DFT results

* BaCuFeO3 in Pna21: r2SCAN+U magnetic moment 0.00 μB per atom
* trigonal PdCuTe₃ in #164: r2SCAN+rVV10 magnetic moment 0.00 μB per atom
* trigonal FeMgTe₂ in #164: r²SCAN magnetic moment 0.00 μB per atom
* orthorhombic V₂HfO₅ in #63: r2SCAN+U+rVV10 magnetic moment 0.00 μB per atom